We ran HSE06 on C49 TiSi2 (-2% biaxial strain in the (100) plane) and found that its calculated bandgap energy is 0.00 eV. As measured, unstrained TiSi2 (C49, Cmcm) has a band gap of 0 eV (metallic, no gap).
We ran PET-MAD-S 1.6 (machine-learned potential) on LaTeF in P-6m2 and found that its bulk modulus B is 73 GPa.
When ScZrRu2 in P4/mmm is calculated with HISS+SOC, the calculated bandgap energy is 0.00 eV.
We ran r²SCAN+D3(BJ)-ATM on Li5PS in P4/mmm (+0.8% uniaxial strain along [001]) and found that its calculated bandgap energy is 1.84 eV.